Within PBEsol ΔSCF on r²SCAN+rVV10 geometries, a C atom (in C8H8O2Ru; bonded to H, 2 C and Ru; one of 4 alike) of the adsorbed product of the step Ru(chd)(CO)3 → Ru(chd)(CO)2* + CO (chd = 1,3-cyclohexadiene) on hydroxylated m-HfO2(-111) with terminal and bridging OH coverages of 2.3 and 2.3 nm⁻² (surface coverage 0.76 nm⁻²) (remark: not checked against measurements; the product may have lower forms) is found to have a core-level C 1s binding-energy shift (relative to C bonded to H, 2 C and Ru in gaseous Ru(chd)(CO)3, C-C 1.43 to 1.51 Å, C-Ru 2.22 Å) of -0.86 eV.

Within PBEsol ΔSCF on r²SCAN+rVV10 geometries, a C atom (in C4H10N; bonded to 3 H and C; one of 2 alike) of reacted SiH2(NEt2)2 (split into C4H12NSi (on Si) and C4H10N (on Si)) on clean Si(100)-p(2×2) with buckled dimers (surface coverage 0.42 nm⁻²) (remark: not checked against measurements; other products may be lower) is found to have a core-level C 1s binding-energy shift relative to C bonded to 3 H and C in gaseous SiH2(NEt2)2 of -0.76 eV.

A C atom (bonded to 2 H, C and Zn, and to Al of the surface) of intact adsorbed ZnEt2 on bare a-Al2O3 surface (surface coverage 0.90 nm⁻²) was studied in r²SCAN ΔSCF on r²SCAN+rVV10 geometries (remark: not checked against measurements; one small patch, and a learned potential made the glass; at best metastable, as a reacted form is lower; a bond of the surface opens), where its C 1s chemical shift relative to C bonded to 2 H, C and Zn in gas-phase Zn(C2H5)2 equals 0.28 eV, its initial-state component of the C 1s BE shift referenced to C with 2 H, C and Zn neighbors in gaseous Zn(C2H5)2 equals 1.15 eV and its final-state (screening) part of the C 1s shift (relative to C bonded to 2 H, C and Zn in gaseous ZnEt2) equals -0.87 eV.

Within r²SCAN ΔSCF on r²SCAN+rVV10 geometries, a C atom (bonded to 3 H and Hf, and to Si of the surface) of intact adsorbed HfCp2Me2 on dried amorphous SiO2, with strained, exposed Si and 1.4 free OH per nm² (coverage 0.69 per nm²) (remark: not checked against measurements; one small patch, and a learned potential made the glass; the surface is metastable, as it has a lower form; partly dissociated, with a bond stretched by over 18%; at best metastable, as a reacted form is lower) is found to have a core-level C 1s binding-energy shift (relative to C bonded to 3 H and Hf in gaseous HfCp2Me2) of 2.59 eV, an initial-state part of the C 1s shift (relative to C bonded to 3 H and Hf in gaseous HfCp2Me2) of 3.26 eV and a final-state (screening) part of the C 1s shift (relative to C bonded to 3 H and Hf in gaseous HfCp2Me2) of -0.67 eV.

A C atom (in C6H16N2Zr; bonded to 3 H and N; one of 2 alike) of the adsorbed product of the step O-H* + O-Zr(NEtMe)3* → (O)2Zr(NEtMe)2* + HNEtMe (earlier: Zr(NEtMe)4 binds at O-H and loses NEtMe as HNEtMe) on amorphous InGaZnO4 with 6.9 OH per nm² (coverage 0.86 per nm²) was studied in PBEsol ΔSCF on r²SCAN+rVV10 geometries (remark: not checked against measurements; one small patch, and a learned potential made the glass; the surface is metastable, as it has a lower form; the product may have lower forms), where its C 1s core-level binding-energy shift relative to C bonded to 3 H and N in gaseous Zr(NEtMe)4, averaged over 4 such atoms equals -0.67 eV.

Within PBEsol ΔSCF on r²SCAN+rVV10 geometries, a C atom (bonded to 3 H and O; one of 4 alike) of intact adsorbed Ti(OMe)4 on β-Si3N4(0001) with 6.0 NH2 and 6.0 NH per nm² (coverage 0.67 per nm²) (remark: not checked against measurements) is found to have a core-level C 1s binding-energy shift (relative to C bonded to 3 H and O in gaseous Ti(OMe)4) of -1.31 eV.

A C atom (in C2H8NOTi; bonded to 3 H and N; one of 2 alike) of the adsorbed product of the step (O)2Ti(NMe2)2* + H2O → (O)2Ti(NMe2)(OH)* + HNMe2 (earlier: Ti(NMe2)4 binds at O-H and loses NMe2 as HNMe2, then the grafted group loses NMe2 as HNMe2 to another O-H) on hydroxylated (001) face of anatase-phase TiO2 bearing 4.7 terminal OH groups per square nanometer (surface coverage 0.78 nm⁻²) was studied in r²SCAN ΔSCF on r²SCAN+rVV10 geometries (remark: not checked against measurements; the real surface's full reconstruction is left out; one NMe2 had taken a further hydrogen beforehand, which the equation doesn't show; the product may have lower forms), where its C 1s BE shift, ref. C bonded to 3 H and N in gaseous Ti(NMe2)4, averaged over 8 such atoms equals 1.32 eV, its initial-state part of the C 1s shift (relative to C bonded to 3 H and N in gaseous Ti(NMe2)4, a mean over 8 such atoms) equals 2.02 eV and its final-state (screening) part of the C 1s shift (relative to C bonded to 3 H and N in gaseous Ti(NMe2)4, a mean over 8 such atoms) equals -0.70 eV.

Within HSE06 ΔSCF, a C atom (bonded to 1 H at 1.09 Å and 3 Si at 1.99 to 2.02 Å; 2.9 Å from the defect's centre; 0.9 Å into the amorphous SiO2 from the interface at the Si face (0001) of 4H-SiC) at interstitial H (charge -1; 0.7 Å into the amorphous SiO2 from the interface at the Si face (0001) of 4H-SiC) in a stack of nitrided SiO2 on the (0001) and (000-1) faces of 4H-SiC (remark: atoms' shifts narrowly missed their lab check; one small model of the interface; includes this model's interface dipole) is found to have a shift in the carbon 1s core-electron binding energy from its mean inside the pristine 4H-SiC of -0.73 eV.

A C atom (bonded to 2 H, C and I) of intact adsorbed EtI on clean Co(0001) (surface coverage 1.19 nm⁻²) was studied in r²SCAN ΔSCF on r²SCAN+rVV10 geometries (remark: not checked against measurements; at best metastable, as a reacted form is lower), where its core-level C 1s binding-energy shift (relative to C bonded to 2 H, C and I in gaseous EtI, after adding the adsorbate-free surface's work function) equals -2.54 eV, its initial-state part of the C 1s shift (relative to C bonded to 2 H, C and I in gaseous EtI, after adding the adsorbate-free surface's work function) equals 1.05 eV and its final-state (screening) part of the C 1s shift (relative to C bonded to 2 H, C and I in gaseous EtI, after adding the adsorbate-free surface's work function) equals -3.59 eV.

A C atom (bonded to 3 H and N; one of 6 alike) of intact adsorbed Al(NMe2)3 on Ru(0001), with a full layer of H in fcc hollows (coverage 0.99 per nm²) was studied in r²SCAN ΔSCF on r²SCAN+rVV10 geometries (remark: not checked against measurements; a bond of the surface opens), where its core-level C 1s binding-energy shift (relative to C bonded to 3 H and N in gaseous Al(NMe2)3, after adding the adsorbate-free surface's work function) equals -1.12 eV, its initial-state part of the C 1s shift (relative to C bonded to 3 H and N in gaseous Al(NMe2)3, after adding the adsorbate-free surface's work function) equals 1.02 eV and its final-state (screening) part of the C 1s shift (relative to C bonded to 3 H and N in gaseous Al(NMe2)3, after adding the adsorbate-free surface's work function) equals -2.14 eV.

Within PBEsol ΔSCF on r²SCAN+rVV10 geometries, a C atom (in C3H10NSi; bonded to 3 H and Si; one of 3 alike) of the adsorbed product of the step SiMe3(NHSiMe3) → SiMe3* + NHSiMe3* on bare, unpassivated (100) TiN (surface coverage 0.86 nm⁻²) (remark: not checked against measurements; the program warned about the relaxation's electronic state; the product may have lower forms; the hole is probably overscreened in this small cell; a charge-transfer final state, so the main line may lie higher) is found to have a core-level C 1s binding-energy shift (relative to C bonded to 3 H and Si in gaseous SiMe3(NHSiMe3), after adding the adsorbate-free surface's work function) of -1.31 eV.

Within r²SCAN ΔSCF on r²SCAN+rVV10 geometries, a C atom (in C8H25HfN4; bonded to 3 H and N; one of 8 alike) of reacted Hf(NMe2)4 (turned into C8H25HfN4 (with H from the slab, on O)) on ZnO(10-10) (wurtzite), hydroxylated, with 3.0 terminal OH/nm², 3.0 bridging OH/nm² and 3.0 H2O/nm² (surface coverage 0.75 nm⁻²) (remark: not checked against measurements; other products may be lower) is found to have a core-level C 1s binding-energy shift relative to C bonded to 3 H and N in gaseous Hf(NMe2)4, a mean over 8 such atoms of -0.58 eV, a ΔBE_initial(C 1s) vs. C bonded to 3 H and N in gas-phase Hf(NMe2)4, 8-atom mean of 0.19 eV and a final-state relaxation contribution to the C 1s BE shift with respect to C bonded to 3 H and N in the gas-phase tetrakis(dimethylamido)hafnium molecule, averaged over 8 such atoms of -0.77 eV.

A C atom (in CH3; bonded to 3 H, and to Si of the surface) of reacted GaMe3 (split into C2H6Ga (on C) and CH3 (on Si)) on clean hexagonal 4H-SiC(11-20) (surface coverage 0.93 nm⁻²) was studied in HSE06 ΔSCF on r²SCAN+rVV10 geometries (remark: not checked against measurements; other products may be lower), where its C 1s core-electron binding energy shift (ΔCEBE) from C attached to 3 H and one Ga in gaseous Me3Ga equals -0.89 eV.